{"compound": "ThCr2Si2-type GdIr2Si2", "system": "Ga(Si), on 1 of 10 sublattice sites", "method": "PET-OMat-S (machine-learned potential)", "remark": "not the ground state", "substitution energy [eV]": 0.79}